* (La, Sc) co-doped Ruddlesden-Popper Sr$_5$Ti$_4$O$_{13}$ (2 La on Sr sites and 2 Sc on Ti sites per 2 formula units), lowest arrangement found, stress-free, space group P-1, the ideal Ruddlesden-Popper cell's axes a ≤ b: GGA-PBEsol (remark: not checked against measurements) lattice parameter a 3.908 Å, lattice parameter b 3.917 Å, cell parameter along the c axis 36.186 Å, V per formula unit 276.92 Å3, mean metal–anion–metal bridging angle between octahedra 166.0 degrees, largest departure of a unit-cell angle from 90° 0.2 degrees
* hydroxylated α-Al$_2$O$_3$(0001) surface bearing 15.3 bridging OH per nm², reaction O-H* + Zr(MeCp)2Me(OMe) → O-Zr(MeCp)2(OMe)* + CH4 (first ligand exchange), 1.37 nm² cell: r2SCAN+rVV10 (remark: this method missed its lab check on barriers; a higher saddle may lie on the way; a lower path may exist; crowded by its periodic images) reaction barrier with respect to the adsorbed initial state 1.62 eV, E$_{TS}$ relative to the separated reactants 0.61 eV, reverse energy barrier from the product state before desorption 2.66 eV, overall barrier height including desorption, max(E$_j$ − E$_i$) over all states i and later states j 1.62 eV
* hydrolysis of the Si–Ge bond in the SiGe cluster model Si(GeH$_3$)(OH)$_2$-GeH$_3$ by H2O in aqueous solution, 2 further explicit waters, in pure water, associative path: ωB97M-V/C-PCM//B3LYP-D4 (remark: this method missed its lab check) relative Gibbs energy of the pre-reactive complex (25 °C, separated reactants as zero) 8.7 kJ/mol, Gibbs free energy change at 25 °C from the separated reactants to transition state 1 (Si-O bond-forming step) 59.1 kJ/mol, Gibbs free energy at 25 °C of adduct intermediate Int1 referenced to the infinitely separated reactants 53.3 kJ/mol, ΔG of TS2 vs. separated reactants (Si–Ge cleavage, 25 °C) 78.4 kJ/mol, free energy of intermediate 2, with the bond cleaved and a new group on the centre, relative to the isolated reactants at 25 °C 74.7 kJ/mol, free energy of the third activated complex (H transfer) relative to the sum of the individual reactant free energies at 25 °C 84.6 kJ/mol
* •N≡Al2Ga dangling bond with an added F, near the interface of SiO$_2$ on polar-face Al$_{0.25}$Ga$_{0.75}$N, 1.0 Å into the Al0.25Ga0.75N from interface 2, the N face, (000-1), of Al0.25Ga0.75N against SiO2: HSE (remark: one site in one model; the passivant doesn't stay bonded at the defect; the defect moves or rebonds away from this site) net magnetic moment (spin only) in charge state -1 1 Bohr magnetons, d$_{min}$ of the F atom (bond to Si, q = -1) 1.842 Å, IAO-based partial atomic charge on F at total charge -1 -0.51 e, Hirshfeld spin population of the most spin-polarized atom, N, charge state -1 0.74 Bohr magnetons
* the reaction Al(CH3)3* → Al(CH3)2* + CH3* on Al-terminated Al3Ta(110) precovered with 5.7 I per nm², 1.4 nm² cell: RPBE//rev-vdW-DF2 (remark: any barrier to entering the layer is left out; only an estimate, as no saddle converged) E$_{TS}$ − E(gas-phase reactant) 0.62 eV
* diamond cubic Si in Fd-3m, S on Si's site next to interstitial Ni, charge +2, atom: Si with 3 Si at 2.35 to 2.36 Å and 1 S at 2.36 Å, 2.4 Å from the defect: r2SCAN ΔSCF (remark: such values missed their lab check; one k-point can split like atoms by about 0.3 eV; the frozen core may make Si's shifts 10 to 20% too large; less sure, as charge may have moved towards the hole) ΔBE(Si 2p) vs. defect-free bulk 1.44 eV, final-state term of the Si 2p CLS (referenced to the defect-free bulk) -0.06 eV
* added fluorine atom in amorphous Ti$_{42}$C$_{17}$N$_{41}$, in one cell, at the highest saddle of the easiest endless path, with nearby atoms Ti 2.05, Ti 2.13, Ti 2.28, Ti 2.36 Å away, without zero-point energy: r²SCAN (remark: not checked against measurements; the glass itself settled at a site, which makes this unsure; a most stable site has a host atom moved to another place, and a lower one may have been missed; for H in metallic glasses such barriers are mostly above the measured ones; a learned potential made the glass) activation energy of the diffusion coefficient 2.40 eV
* gallium interstitial in amorphous Ta$_{50}$N$_{32}$O$_{18}$, relaxed from the largest voids, mean over sites: r²SCAN (remark: a learned potential made the glass) Q$_B$(Ga), relaxed site 0.58 e, V$_B$(Ga), relaxed site 15.7 Å3, local magnetic moment of Ga in the relaxed position 0 Bohr magnetons, nearest-neighbour distance from Ga at its equilibrium position 2.10 Å